harmonic transition-state theory on optB88-vdW//rev-vdW-DF2 run on the reaction Ni(CH2CHCH2)(Cp)* → Ni(Cp)* + CH2CHCH2* on Ni-terminated δ-Ni2Si(100) (axes b < a < c) precovered with 2.9 N(CH3)2 per nm², 1.05 nm² cell (remark: the same calculation in rev-vdW-DF2 missed its lab check on clean surfaces' barriers; the layer rearranges into a higher form than its reference, and a lower one may exist; an adsorbate's ring lies on the surface, and has nearly left its metal; the surface itself rearranges; may be too fast, as any rise to the separated fragments isn't counted) finished: log₁₀ of the forward rate constant k_f (s⁻¹) at 200 °C = 7.7, log₁₀ of the forward rate constant k_f (s⁻¹) at 300 °C = 8.8, log₁₀ of the forward rate constant k_f (s⁻¹) at 400 °C = 9.5
harmonic transition-state theory on rev-vdW-DF2 run on the reaction Ir(CH2CHCHCH2)(Cp)* + H* → Ir(CH2CHCHCH2)* + CpH* on Ir(211) precovered with 5.5 H per nm², 1.82 nm² cell (remark: this method missed its lab check on clean surfaces' barriers; the barrier may be far too high, as the path may not begin at the reactant's lowest pose; the barrier may be too low, as DFT didn't follow the whole path; a lower path may have been missed; DFT didn't follow the whole path; the saddle is mainly another motion than the bond's breaking; may be too fast, as any rise to the separated fragments isn't counted) finished: log10 of the site-normalized forward rate constant in s⁻¹ at unit coverages, 200 °C = -12.2, log10 of the site-normalized forward rate constant in s⁻¹ at unit coverages, 300 °C = -7.9, log10 of the site-normalized forward rate constant in s⁻¹ at unit coverages, 400 °C = -4.9
harmonic transition-state theory on RPBE//rev-vdW-DF2 run on splitting of CH3OH* into CH3* and OH* on the (111) face of rhodium with preadsorbed oxygen at 11.9 × 10¹⁴ cm⁻², surface cell area 1.01 nm² finished: log₁₀ of the forward rate constant k_f (s⁻¹) at 200 °C = -15.2, log₁₀ of the forward rate constant k_f (s⁻¹) at 300 °C = -10.2, log₁₀ of the forward rate constant k_f (s⁻¹) at 400 °C = -6.7, log10 of the site-normalized backward rate constant in s⁻¹ at unit coverages, 300 °C = -0.2, log₁₀ of the reaction probability per gas-surface collision at 300 °C, without blocking by the layer = -26.6
harmonic transition-state theory on rev-vdW-DF2 run on reaction Hf(N(CH3)2)Cp(NH)* → Hf(N(CH3)2)CpN* + H* on Hf/N-terminated HfN(100) (remark: this method missed its lab check on barriers; the barrier may be too low, as DFT didn't follow the whole path) finished: log₁₀ of the forward rate constant k_f (s⁻¹) at 200 °C = -2.7, log₁₀ of the forward rate constant k_f (s⁻¹) at 300 °C = 0.0, log₁₀ of the forward rate constant k_f (s⁻¹) at 400 °C = 2.0, log10 of the site-normalized backward rate constant in s⁻¹ at unit coverages, 300 °C = 2.3
harmonic transition-state theory on rev-vdW-DF2 run on (CH3)2NNH2* → N(CH3)2* + NH2* on PF3/Mo(110) (PF3 precoverage = 3.6 nm⁻²), surface cell area 1.12 nm² (remark: this method missed its lab check on clean surfaces' barriers; may be too fast, as any rise to the separated fragments isn't counted) finished: log₁₀ of the forward rate constant k_f (s⁻¹) at 200 °C = 9.5, log₁₀ of the forward rate constant k_f (s⁻¹) at 300 °C = 10.2, log₁₀ of the forward rate constant k_f (s⁻¹) at 400 °C = 10.7
harmonic transition-state theory on rev-vdW-DF2 run on the reaction Zr(CH3)Br3* → ZrBr3* + CH3* on Al-terminated D023-ZrAl3(110) (remark: this method missed its lab check on barriers; the saddle has no imaginary mode on a rigid slab) finished: log₁₀ of the forward rate constant k_f (s⁻¹) at 200 °C = 7.2, log₁₀ of the forward rate constant k_f (s⁻¹) at 300 °C = 8.4, log₁₀ of the forward rate constant k_f (s⁻¹) at 400 °C = 9.2, log10 of the site-normalized backward rate constant in s⁻¹ at unit coverages, 300 °C = 10.8
harmonic transition-state theory on RPBE//rev-vdW-DF2 run on SiI3OCH3(ads) → SiI2OCH3(ads) + I(ads) on HfSi(210) (Si termination, b < c < a setting) (remark: an adsorbate has partly split; it probably has a faster way to split) finished: log₁₀ of the forward rate constant k_f (s⁻¹) at 200 °C = 11.8, log₁₀ of the forward rate constant k_f (s⁻¹) at 300 °C = 12.0, log₁₀ of the forward rate constant k_f (s⁻¹) at 400 °C = 12.0
harmonic transition-state theory on RPBE//rev-vdW-DF2 run on splitting of CH3OH* into CH3* and OH* on the (10-15) face of ruthenium with preadsorbed oxygen at 8.9 × 10¹⁴ cm⁻², surface cell area 1.35 nm² (remark: the search may have missed a lower arrangement of the layer) finished: log₁₀ of the forward rate constant k_f (s⁻¹) at 200 °C = -5.2, log₁₀ of the forward rate constant k_f (s⁻¹) at 300 °C = -2.0, log₁₀ of the forward rate constant k_f (s⁻¹) at 400 °C = 0.3, log₁₀ of the reaction probability per gas-surface collision at 300 °C, without blocking by the layer = -16.2